cubic Ba4HfO12Sn3 [Im-3m] was studied in GW (G0W0@r2SCAN), where its calculated band gap equals 4.58 eV.
Within G0W0 with spin-orbit coupling, rhombohedral AsCa2Cl [R-3m] is found to have a calculated band gap of 2.60 eV.
rhombohedral O6Pb2TiZr [R3m] was studied in HSE06 hybrid DFT, where its calculated band gap equals 3.89 eV.
Within HSE06 hybrid DFT, monoclinic BS2 [P2_1/c] is found to have a calculated band gap of 3.42 eV.